Simulation summary

| formula | space group | case | theory | remark | result |
|---|---|---|---|---|---|
| amorphous HfO2 between TiN(001) electrodes with 5.2 more O per nm² | - | O atom (bonded to 1 Al at 1.77 Å and 2 Hf at 2.12 to 2.16 Å; bonded to the added Al; 2.1 Å into the amorphous HfO2 from the electrode's outer plane) at Al on Ti's site (0.9 Å outside the electrode's outer plane) in a stack | LAK ΔSCF on r2SCAN geometries | atoms' shifts narrowly missed their lab check; one small model of the interface; the stack has a lower, rebuilt form; includes a wider rearrangement of the stack; atoms move off their sites | core-level O 1s binding-energy shift (relative to the same atom without the defect) 0.67 eV |
| alpha-Al2O3 | R-3c | C on O's site next to N on O's site, charge 0, spin 1/2, about C1 symmetry, nucleus: Al with 5 O at 1.84 to 2.01 Å and 1 N at 1.92 Å, 2.81 Å from the atom with the most spin | PBEsol on HSE06 geometries | - | net spin on the atom (in its Voronoi cell) 0.020 electrons |
| the reaction SiH(CH3)3* → Si(CH3)3* + H* on Mo(110) | - | - | harmonic transition-state theory on optB88-vdW//rev-vdW-DF2 | the same calculation in rev-vdW-DF2 missed its lab check on barriers; the path may rise further; it probably has a faster way to split; only an estimate, as no saddle converged | log10 of the forward rate constant in s⁻¹ (200 °C) 9.2; log10 of the forward rate constant in s⁻¹ (300 °C) 9.6; log10 of the forward rate constant in s⁻¹ (400 °C) 9.8; log10 of the backward rate constant in s⁻¹ (300 °C, per site at unit coverages) -0.4; log10 of the reaction probability per collision from the gas (300 °C) -2.0 |
| vitreous Ta2O5 | - | reaction Ta-O + HF → Ta-F + H-O of one molecule with one Ta-O bond, single 2.06 Å bond picked for low TS energy, attacked Ta 5-fold coordinated by O, leaving O 2-fold coordinated by Ta, bond angle at that O 139° | PBE0-D3(BJ) on r2SCAN+rVV10 geometries | barely checked against measurements; a learned potential made the glass; probably about 0.2 eV too low, to judge by coupled cluster on molecules; the search is unsure in glasses with a metal; the attacked bond doesn't fully break | transition-state energy (relative to the free gas and the empty glass) -0.18 eV |
| B2 AuZn | - | r2SCAN-relaxed structure | r2SCAN + Boltzmann transport with a constant mean free path | this method missed its lab check; the lattice has imaginary phonons at 295 K in one or more functionals | apparent carrier density from the size of the mean Hall coefficient at 295 K 14.6 ×10²² cm⁻³; Hall mobility at 295 K per nm of mean free path 0.516 cm²/(V s) |
| ZrO2 | Pca21 | Pb on Zr's site | r2SCAN with HSE06 band edges | a further charge may be stable | highest stable charge 0.00 e; lowest stable charge -2 e |
| underdense amorphous InGaZnO4 of density 5.53 g/cm³ | - | In atom (bonded to 5 O; 2.67 Å from the defect) at interstitial H (charge +1; as a hydroxyl; nearest metals Ga at 2.4 Å, Ga at 2.5 Å, In at 2.7 Å, Ga at 2.8 Å and In at 3.5 Å) | r2SCAN | such values missed their lab check, which had only other elements; a learned potential made the glass | quadrupole coupling C_Q of ¹¹⁵In 284 MHz; field-gradient asymmetry η 0.59 |
| OH/NH-terminated β-Si3N4(0001) with 6.0 OH nm⁻² and 6.0 NH nm⁻² | - | Cl atom (in Cl3Hf; bonded to Hf; one of 3 alike) of the adsorbed product of the step O-H* + HfCl4 → O-HfCl3* + HCl, coverage 0.67 × 10¹⁴ cm⁻² | HSE06 ΔSCF on r2SCAN+rVV10 geometries | its lab check passed, but had no case like this; the surface is metastable, as it has a lower form; the product may have lower forms | core-level Cl 2p3/2 binding energy (from the vacuum level of the adsorbate-free surface, calibrated to one measured line) 205.49 eV |
| polar o-ZrO2 with 3.12% of the cations replaced by Be and 1.56% of the O sites left vacant as compensation | - | zero stress, single Zr31BeO63 SQS, single domain, axis 1 ∥ long axis, axis 3 ∥ P (fluorite reference) | PBEsol | not checked against measurements | piezoelectric constant e33 -3.01 C/m²; piezoelectric constant e31 -1.09 C/m²; piezoelectric constant e32 -2.75 C/m²; piezoelectric constant e15 0.30 C/m²; piezoelectric constant e24 0.94 C/m² |
| Si(100) (2×1) reconstructed surface with every dimer atom capped by one Cl | - | reaction Cl* + SiH3Cl → H* + SiH2Cl2, A = 1.18 nm², P = 10 Pa | transition-state theory on optB88-vdW//r2SCAN+rVV10 | r2SCAN+rVV10 missed its lab check on sticking probabilities | log10 of the net rate per site in s⁻¹, ignoring competing reactions (150 °C) -14.2; log10 of the net rate per site in s⁻¹, ignoring competing reactions (250 °C) -11.3; log10 of the net rate per site in s⁻¹, ignoring competing reactions (350 °C) -9.4; log10 of the net rate per site in s⁻¹, ignoring competing reactions (450 °C) -8.0 |
| InGaZnO4 (R3m) with Sb on 25% of the In sites (3.1×10²¹ cm⁻³) | - | crystal with Ga and Zn in separate layers, periodic array of neutral dopants, at the undoped r2SCAN lattice, no spin-orbit coupling | TASK on r2SCAN geometries | not checked against measurements | mean energy of the Sb p level in the conduction band (above the valence band edge) 6.18 eV; bottom of the Sb p level in the conduction band (above the valence band edge) 5.12 eV; top of the Sb p level in the conduction band (above the valence band edge) 7.11 eV; filling of the Sb p level in the conduction band 0.0 %; share on Sb of the Sb p level in the conduction band 38 % |
| AlH2I* → AlHI* + H* on Al/Co-terminated CoAl(110) | - | - | harmonic transition-state theory on r2SCAN+rVV10//rev-vdW-DF2 | the same calculation in rev-vdW-DF2 missed its lab check on barriers; the slab's lower magnetic state isn't used | log10 of the forward rate constant in s⁻¹ (200 °C) 13.0; log10 of the forward rate constant in s⁻¹ (300 °C) 13.0; log10 of the forward rate constant in s⁻¹ (400 °C) 13.0; log10 of the backward rate constant in s⁻¹ (300 °C, per site at unit coverages) 11.6; log10 of the reaction probability per collision from the gas (300 °C) 0.0 |